HSE06 gives tantalum replacing hafnium (Ta_Hf) in tetragonal HfCoAl2 in P4/mmm (1 in 8) an electronic DOS in a window of about ±0.4 eV centered on the Fermi energy of 0.370 states/eV per atom, a spin polarization ratio near the Fermi energy of -21.59 % and a highest spin magnetic moment among all atomic sites of 1.408 μB.

r²SCAN+rVV10 gives lead replacing vanadium (Pb_V) (site 2 of 2) in orthorhombic V2TiMoS8 in Pmm2 (1 in 4) an electronic DOS in a window of about ±0.4 eV centered on the Fermi energy of 0.428 states/eV per atom, a spin polarization ratio near the Fermi energy of 30.35 %, a net spin magnetisation per cell of 3.005 μB and a highest spin magnetic moment among all atomic sites of 1.067 μB.

LDA gives Pb substituting for In in Au5In in R32 (1 in 4) (remark: doubtful) an electronic DOS in a window of about ±0.4 eV centered on the Fermi energy of 0.340 states/eV per atom.

r2SCAN gives cubic Ag3Sn in Pm-3m (remark: doubtful) an electronic DOS in a window of about ±0.4 eV centered on the Fermi energy of 0.272 states/eV per atom.